Task: estimate the RPBE ΔSCF on r2SCAN+rVV10 geometries result for a C atom (bonded to 2 H and 2 C, and to Ru of the surface) of intact adsorbed CpH on uncovered (0001) face of ruthenium (coverage 0.99 × 10¹⁴ cm⁻²) (remark: not checked against measurements).
Answer: core-level C 1s binding-energy shift (relative to C bonded to 2 H and 2 C in gaseous CpH, after adding the adsorbate-free surface's work function) -1.25 eV

Task: estimate the PBEsol ΔSCF on r2SCAN+rVV10 geometries result for a C atom (bonded to 3 H and N; one of 6 alike) of intact adsorbed HfCp(NMe2)3 on bare Al(111) (coverage 0.91 per nm²) (remark: not checked against measurements; the hole is probably overscreened in this small cell; a charge-transfer final state, so the main line may lie higher).
Answer: ΔBE(C 1s) vs. C bonded to 3 H and N in HfCp(NMe2)3(g) (adsorbate-free surface work function added) 0.40 eV

Q: What does PBEsol ΔSCF on r2SCAN+rVV10 geometries give for a C atom (bonded to 2 H, C and S) of intact adsorbed EtSH on hydroxylated (-111) surface of monoclinic HfO2 (2.3 terminal OH/nm², 2.3 bridging OH/nm², 2.3 H2O/nm²) (coverage 0.76 × 10¹⁴ cm⁻²) (remark: not checked against measurements)?
A: The ΔBE(C 1s) relative to C bonded to 2 H, C and S in gaseous C2H5SH is -1.04 eV.

Task: estimate the r2SCAN ΔSCF on r2SCAN+rVV10 geometries result for a C atom (in C5H5Mg; bonded to H, 2 C and Mg; one of 5 alike) of the adsorbed product of the step N-H* + MgCp2 → N-Mg(C5H5)* + CpH on NH/TiN(111) (1 ML, bulk-continuation N sites) (coverage 1.08 × 10¹⁴ cm⁻²) (remark: not checked against measurements; an idealized termination; the product may have lower forms; the hole is probably overscreened in this small cell).
Answer: core-level C 1s binding-energy shift (relative to C bonded to H, 2 C and Mg in gaseous MgCp2, after adding the adsorbate-free surface's work function) -2.41 eV and final-state (screening) part of the C 1s shift (relative to C bonded to H, 2 C and Mg in gaseous MgCp2, after adding the adsorbate-free surface's work function) -1.35 eV

Task: estimate the PBEsol ΔSCF on r2SCAN+rVV10 geometries result for a C atom (in C9H24N3O3Zr; bonded to 3 H and N; one of 3 alike) of the adsorbed product of the step O-Zr(NEtMe)3* + O3 → O-Zr(NEtMe)2(NMeCHMe-OOOH)* (earlier: Zr(NEtMe)4 binds at O-H and loses NEtMe as HNEtMe) on α-cristobalite SiO2(101) with 4.9 Q³ silanols/nm² (coverage 0.61 × 10¹⁴ cm⁻²) (remark: not checked against measurements; the product may have lower forms).
Answer: shift in C 1s binding energy from C bonded to 3 H and N in gas-phase Zr(NEtMe)4 (mean over 4 atoms) -0.08 eV

Q: What does r2SCAN ΔSCF give for the C_Si–Ge_Si pair in 4H-SiC [P63mc, No. 186] (4H polytype, charge 0, on the Si site with 4 C at 1.89 to 1.90 Å and the Si site with 4 C at 1.88 to 1.89 Å, atom: C with 4 C at 1.65 to 1.68 Å, part of the defect) (remark: such values missed their lab check)?
A: The C 1s core-level shift with respect to the site-averaged pristine bulk value is 3.41 eV, the initial-state contribution to the C 1s core-level shift relative to the average over C sites in the perfect crystal is 3.59 eV and the core-hole screening component of the C 1s XPS chemical shift with respect to the mean over carbon sites in the defect-free crystal is -0.18 eV.

Q: What does PBEsol ΔSCF on r2SCAN+rVV10 geometries give for a C atom (in C2H5S; bonded to 3 H and C) of reacted EtSH (split into C2H5S (on W) and H (on W)) on W(110) surface with a 1/2 ML (2×1) oxygen overlayer in threefold sites (coverage 0.88 × 10¹⁴ cm⁻²) (remark: not checked against measurements; other products may be lower)?
A: The core-level C 1s binding-energy shift (relative to C bonded to 3 H and C in gaseous EtSH, after adding the adsorbate-free surface's work function) is -0.94 eV.

Q: What does r2SCAN ΔSCF on r2SCAN+rVV10 geometries give for a C atom (in C2H5N; bonded to 2 H and N, and to Rh of the surface) of the adsorbed product of the step NMe2* → MeN=CH2* + H* (earlier: NMe2 is adsorbed alone) on uncovered (111) face of rhodium (coverage 1.01 × 10¹⁴ cm⁻²) (remark: not checked against measurements; the product may have lower forms)?
A: The core-level C 1s binding-energy shift (relative to C bonded to 3 H and N in gaseous HNMe2, after adding the adsorbate-free surface's work function) is -2.26 eV, the initial-state part of the C 1s shift (relative to C bonded to 3 H and N in gaseous HNMe2, after adding the adsorbate-free surface's work function) is 1.56 eV and the final-state (screening) part of the C 1s shift (relative to C bonded to 3 H and N in gaseous HNMe2, after adding the adsorbate-free surface's work function) is -3.82 eV.

Q: What does PBEsol ΔSCF on r2SCAN+rVV10 geometries give for a C atom (bonded to 3 H and Si; one of 3 alike) of intact adsorbed SiMe3(NMe2) on clean (0001) surface of hexagonal La2O3 (coverage 0.83 × 10¹⁴ cm⁻²) (remark: not checked against measurements; a little less sure, as it converged slowly)?
A: The C 1s core-level shift relative to C bonded to 3 H and one Si in gas-phase SiMe3(NMe2) is -0.79 eV.

Task: estimate the HSE06 ΔSCF on r2SCAN+rVV10 geometries result for a C atom (bonded to 3 H and N; one of 4 alike) of intact adsorbed Hf(NEtMe)4 on bare α-Al2O3(0001) (coverage 0.73 per nm²) (remark: not checked against measurements).
Answer: C 1s binding-energy shift relative to gas-phase Hf(NEtMe)4 (C bonded to 3 H and N), averaged over 4 atoms of this kind -0.43 eV

Task: estimate the HSE06 ΔSCF on r2SCAN+rVV10 geometries result for a C atom (in C12H10Co2O6; bonded to H, C and 2 Co) of reacted dicobalt hexacarbonyl tert-butylacetylene (rearranged) on ZrO2(-111) (monoclinic, hydroxylated, bridging OH at 4.5 nm⁻²) (coverage 0.75 × 10¹⁴ cm⁻²) (remark: not checked against measurements; other products may be lower).
Answer: core-level C 1s binding-energy shift (relative to C bonded to H, C and 2 Co in gaseous CCTBA) -0.58 eV

Q: What does HSE06 ΔSCF on r2SCAN+rVV10 geometries give for a C atom (bonded to 3 H and N; C-N 1.45 Å; one of 7 alike) of intact adsorbed Zr(NMe2)4 on a-Si3N4 with 4.3 NH2/nm² and 4.3 NH/nm² (coverage 0.86 × 10¹⁴ cm⁻²) (remark: not checked against measurements; one small patch, and a learned potential made the glass; the surface is metastable, as it has a lower form; partly dissociated, with a bond stretched by over 18%; a bond of the surface opens)?
A: The ΔE_B C 1s relative to Zr(NMe2)4 in the gas phase, C with 3 H and N neighbours, averaged over 8 atoms is -0.76 eV.